Calculated properties

formula & space group & method & result \\
\hline
C6H3KN8O9 & P-1 & r2SCAN+rVV10 shifted to the HSE06 gap & RI (long-wavelength limit) 1.87; electronic part of the relative permittivity (εel) 3.49; 589 nm refractive index 1.97; long-wavelength birefringence 0.452; birefringence at a wavelength of 589 nm 0.540; Abbe's number 9.8 \\
Ba7Pt(BO3)6 & R-3 & r2SCAN shifted to the HSE06 gap & RI (long-wavelength limit) 1.82; electronic part of the relative permittivity (εel) 3.32; 589 nm refractive index 1.86; long-wavelength birefringence 0.008; birefringence at a wavelength of 589 nm 0.011; Abbe's number 31 \\
TaC10N2H10Cl4 & C2/m & r2SCAN+rVV10 shifted to the HSE06 gap & RI (long-wavelength limit) 1.94; electronic part of the relative permittivity (εel) 3.77; 589 nm refractive index 2.11; long-wavelength birefringence 0.367; birefringence at a wavelength of 589 nm 0.793; E_onset (direct absorption, α = 1/μm) 1.87 eV \\
KNiO8S2 & P-3 & r2SCAN+U shifted to the HSE06 gap & RI (long-wavelength limit) 2.35; electronic part of the relative permittivity (εel) 5.55; long-wavelength birefringence 0.958; birefringence at a wavelength of 589 nm 1.355; E_onset (direct absorption, α = 1/μm) 1.24 eV; calculated onset energy in excess of the band gap Eg 0.09 eV \\
CsGdS4 & P4/nbm & r2SCAN+rVV10 shifted to the HSE06 gap & RI (long-wavelength limit) 2.34; electronic part of the relative permittivity (εel) 5.46; 589 nm refractive index 2.47; long-wavelength birefringence 0.285; birefringence at a wavelength of 589 nm 0.343; E_onset (direct absorption, α = 1/μm) 2.90 eV \\
double perovskite Ba2MoO6Zn & - & r2SCAN shifted to the HSE06 gap & RI (long-wavelength limit) 2.25; electronic part of the relative permittivity (εel) 5.05; 589 nm refractive index 2.34; Abbe's number 17; E_onset (direct absorption, α = 1/μm) 3.87 eV; calculated onset energy in excess of the band gap Eg 0.24 eV \\
O7Pu2Ti2 & C2/m & r2SCAN shifted to the HSE06 gap & RI (long-wavelength limit) 2.02; electronic part of the relative permittivity (εel) 4.07; 589 nm refractive index 2.09; long-wavelength birefringence 0.043; birefringence at a wavelength of 589 nm 0.051; Abbe's number 17 \\
C14H14N4O3 & P-1 & r2SCAN+rVV10 shifted to the HSE06 gap & RI (long-wavelength limit) 1.92; electronic part of the relative permittivity (εel) 3.70; 589 nm refractive index 2.12; long-wavelength birefringence 0.730; birefringence at a wavelength of 589 nm 1.041; E_onset (direct absorption, α = 1/μm) 2.27 eV \\
KMnO5Y2 & Immm & r2SCAN+U shifted to the HSE06 gap & RI (long-wavelength limit) 1.96; electronic part of the relative permittivity (εel) 3.83; 589 nm refractive index 2.01; long-wavelength birefringence 0.065; birefringence at a wavelength of 589 nm 0.074; E_onset (direct absorption, α = 1/μm) 2.61 eV \\
Na2O12Se4Zn3 & C2/c & r2SCAN shifted to the HSE06 gap & RI (long-wavelength limit) 1.79; electronic part of the relative permittivity (εel) 3.21; 589 nm refractive index 1.82; long-wavelength birefringence 0.090; birefringence at a wavelength of 589 nm 0.096; Abbe's number 37 \\
K2NaO4P & I-4 & r2SCAN shifted to the HSE06 gap & RI (long-wavelength limit) 1.53; electronic part of the relative permittivity (εel) 2.33; 589 nm refractive index 1.54; long-wavelength birefringence 0.001; birefringence at a wavelength of 589 nm 0.001; Abbe's number 70 \\
O9S3Sr & P21 & r2SCAN shifted to the HSE06 gap & RI (long-wavelength limit) 1.62; electronic part of the relative permittivity (εel) 2.63; 589 nm refractive index 1.64; long-wavelength birefringence 0.052; birefringence at a wavelength of 589 nm 0.055; Abbe's number 46 \\